With PET-MAD-S 1.6 (machine-learned potential), we obtain for the (010) surface of NbMoAs2 (space group P21/m) (3.5 Å film) a surface energy of 1.27 J/m2. With GGA-PBEsol, we obtain for a face-centered cubic copper(110) slab (5.0 Å thin film) (remark: doubtful: it includes the strain energy of another functional's geometry) a surface energy of 1.90 J/m2. In the lab, Cu (Fm-3m) shows a mean surface energy of 1.67 J/m² (near melting point). Calculations on a WAs(10$\bar{1}$0) slab (space group P6$_3$mc) (10.5 Å thin film) with revPBE (remark: doubtful: it includes the strain energy of another functional's geometry) yield a surface energy of -0.36 J/m2. With PBE+D3(BJ), we obtain for the (110) surface of CuPN2 (space group I-42d) (9.3 Å film) (remark: doubtful: it includes the strain energy of another functional's geometry) a surface energy of 1.94 J/m2. Calculations on a Li$_4$NF(001) slab (space group I4$_1$/a) (4.9 Å thin film) with PET-MAD-S 1.6 (machine-learned potential) yield a surface energy of 0.73 J/m2. Calculations on a θ-aluminium oxide(100) slab (5.8 Å thin film) with r²SCAN (remark: doubtful: it includes the strain energy of another functional's geometry) yield a surface energy of 0.81 J/m2. As measured, Al2O3 (phase not stated) has a mean surface energy of 0.905 J/m² (face). Calculations on a Mg$_2$Hg$_2$S$_3$Se(11$\bar{2}$0) slab (space group R3m) (10.5 Å thin film) with GGA-PBE yield a surface energy of 0.32 J/m2. With GGA-PBEsol, we obtain for the (010) face of CsI$_3$ (caesium triiodide) (space group Pnma) (13.6 Å thin film) a surface energy of 0.06 J/m2. Calculations on the (311) face of V (vanadium metal) (space group Im$\bar{3}$m) (6.8 Å thin film) with MEAM (force field) yield a surface energy of 2.70 J/m2. In experiments on V (bcc, Im-3m), the mean surface energy is 2.5 J/m². With MACE-MPA-0 (machine-learned potential), we obtain for a BaPtSi$_3$(100) slab (space group I4mm) (6.6 Å thin film) a surface energy of 0.78 J/m2. With r²SCAN, we obtain for a CoNi$_2$Si$_6$(100) slab (space group Immm) (3.8 Å thin film) (remark: doubtful: it includes the strain energy of another functional's geometry) a surface energy of 1.60 J/m2. With PET-MAD-S 1.6 (machine-learned potential), we obtain for a Li$_2$CuGe(110) slab (space group F$\bar{4}$3m) (6.4 Å thin film) a surface energy of 0.98 J/m2. With GGA-PBE, we obtain for a NiRu(110) slab (space group P4/mmm) (10.9 Å thin film) (remark: doubtful: it includes the strain energy of another functional's geometry) a surface energy of 2.54 J/m2. Calculations on an ordered Sc$_{0.75}$In$_{0.25}$N(010) slab (space group C2/m) (4.9 Å thin film) with PET-OMat-S (machine-learned potential) yield a surface energy of 2.45 J/m2. With LAK, we obtain for the (111) surface of cubic Ag2O (space group Pn-3m) (10.9 Å film) (remark: doubtful: it includes the strain energy of another functional's geometry) a surface energy of 0.61 J/m2. With GGA-PBE, we obtain for an alpha-quartz silicon dioxide(0001) slab (space group P3$_2$21) (5.5 Å thin film) a surface energy of 2.16 J/m2. In experiments on SiO2 (quartz, P3121), the mean surface energy is 0.78 J/m² (powder).